Calculated properties

Formula	System	Method	Remark	Gibbs energy barrier at 25 °C (largest rise from the reactants or any minimum reached first) [kJ/mol]	Log10 of the Eyring rate per bond in s⁻¹ (25 °C, 1 mol/L of etchant)
the aqueous cleavage of the Si-H bond of SiH(GeH3)2-H (a cluster model of SiGe) by acid hydrolysis with H3O⁺	3 further explicit waters, etchant at 1 mol/L, direct path with no adduct	LC-ωPBE-D3(BJ)/SMD//B3LYP-D4	this method missed its lab check; probably too high, as the hydronium must stay beside the bond	134.2	-10.7
the aqueous cleavage of the Si-O bond of SiF3-OAl(OH)3⁻ (a cluster model of a silicate of Al) by HF	3 further explicit waters, etchant at 1 mol/L, associative path	PBE0-D3(BJ)/SMD//B3LYP-D4	this method missed its lab check; the metal has fewer neighbors than in many solids, so may react far more easily than its film; the metal may hold too few waters; forms with a further bridge, which can be much lower, were left out	33.8	6.9